r²SCAN on rescaled PBEsol geometries predicts that a freestanding 1.13-nm-thick (111)-oriented thin film of platinum in Fm$\bar{3}$m (slab of 5 atomic layers, ordered F adlayer (7.5 atoms/nm²) on the top surface) has a DOS(E$_{F}$) normalised by the number of atoms in the conductor of 2.10 states/(eV atom).
PBEsol on rescaled r²SCAN geometries predicts that a freestanding 1.1-nm-thick (100)-oriented thin film of copper dialuminide in I4/mcm (11 atomic layers, Al termination on both faces, as-cut d$_{12}$ = 1.09 Å to the subsurface Al layer, ordered F overlayer on the top face, coverage 3.5 atoms nm⁻²) (remark: partly reconstructed from the ideal cut) has a DOS(E$_{F}$) normalised by the number of atoms in the conductor of 0.352 states/(eV atom).
PBEsol + non-self-consistent spin-orbit coupling on rescaled r²SCAN geometries predicts that a freestanding 0.2-nm-thick (112)-oriented thin film of diplatinum silicide in I4/mmm (1-atomic-layer slab) has a DOS at E$_{F}$ of 1.03 states/(eV atom).
PBEsol predicts that randomly distributed substitutional In on Al sites in scandium trialuminide in Pm$\bar{3}$m (c = 25.0/100 per lattice site, or 33% relative to Al sites only) has a DOS at E$_{F}$ of 0.38 states/(eV atom).
PBEsol on rescaled r²SCAN geometries predicts that a free-standing wire, 1.14 nm across and running along [110], of platinum dialuminide in Fm$\bar{3}$m (Al$_{16}$Pt$_{9}$ per period, 25 atoms in total) has a DOS at E$_{F}$ of 0.608 states/(eV atom).
PBEsol gives randomly distributed substitutional Ge on Mo sites in molybdenum in Im$\bar{3}$m (defect-to-lattice-site ratio 6.0:100) a DOS at E$_{F}$ of 0.58 states/(eV atom).
PBEsol + non-self-consistent spin-orbit coupling on rescaled r²SCAN geometries predicts that a freestanding 1.7-nm-thick (110)-oriented thin film of gold dialuminide in Fm$\bar{3}$m (8-atomic-layer-thick film) has a DOS at E$_{F}$ of 0.356 states/(eV atom).
PBEsol on rescaled r²SCAN geometries gives a free-standing 0.83 nm diameter [2-1-10] nanowire of TaSi2 in P6222 (18 atoms per repeat, as Ta6Si12) (remark: partly reconstructed from the ideal cut) a DOS at E$_{F}$ of 0.312 states/(eV atom).